Computed values

1. 3C-SiC, Ti-on-C substitution (Ti_C), spin-1/2 defect with net charge +1, off-site Ti in a vacancy-interstitial-type geometry, free-carrier scattering omitted: PBEsol (partly with r2SCAN force constants) + T-matrix and Boltzmann transport (remark: the same calculation in r2SCAN missed its lab check on dopants that give free carriers; the defect's scattering is probably a little low; leaves out scattering by the defect's spin or reorientation; may not be converged in the phonon mesh; rough, as it's largely extrapolated to long waves; from a small supercell, whose images affect the defect strongly; sensitive to a small gap between the defect's levels) lattice thermal conductivity at 300 K for a defect concentration of 1 × 10²¹ cm⁻³ 69.7 W m⁻¹ K⁻¹